Computed values

With HSE06+BSE, we obtain for GaAlN2 (space group P4/nmm) (at 10 GPa) a refractive index at λ = 589 nm from the Bethe–Salpeter equation of 2.390. With HSE06, we obtain for ordered Hf0.25Ti0.75C (space group #65) an E_form of -1.0 eV per atom. With rSCAN, we obtain for PtLaAs (space group #187) an average volume per atom of 23 Å^3/atom. With r2SCAN, we obtain for LaSb2B2N (space group I4/mmm) a density of states N(E) averaged over approximately EF ± 0.2 eV of 0.281 states/eV per atom, a direction-averaged ωp of 6.165 eV, a Drude plasma frequency for light polarized in the basal plane of 7.268 eV, a bare c-axis plasma frequency ωp,c of 2.890 eV, a (ρλ)_avg over directions of 12.93 10⁻¹⁶ Ω m² and a bulk resistivity × MFP, basal plane of 9.388 10⁻¹⁶ Ω m². Calculations on PtTa (space group #129) with EAM (force field) (remark: doubtful: it relaxed to a cell whose proportions differ from the given one's by over 8%) yield an average volume per atom of 17 Å^3/atom. Calculations on Al6Ni2FeMn3 (space group #65) with r2SCAN (remark: doubtful) yield a bulk elastic modulus of 111 GPa. With PBEsol, we obtain for ordered Hf0.5Zr0.5GeO4 (space group #119) (-0.8% (100) biaxial strain) (remark: without LO-TO splitting) a highest-frequency Γ mode without LO–TO splitting of 904 1/cm. Calculations on LaSrAsS (space group #160) (under +3.6% shear between [11-20] and [0001]) with PBEsol (remark: without LO-TO splitting) yield a highest-frequency Γ mode without LO–TO splitting of 211 1/cm. Calculations on SnZnAu2S4 (space group #121) with HSE06 yield an average volume per atom of 23 Å^3/atom. With optB88-vdW, we obtain for AlGa2ZnBa (space group #119) (remark: doubtful: it includes the strain energy of another functional's geometry) an E_form of -0.4 eV per atom. Calculations on ordered SnPbSe0.5Te1.5 (space group #160) with r2SCAN+rVV10+SOC (remark: doubtful: it includes the strain energy of another functional's geometry) yield an E_form of -0.4 eV per atom. With r2SCAN-L, we obtain for LuCdNO (space group #51) an average electron effective mass of 0.24 m0.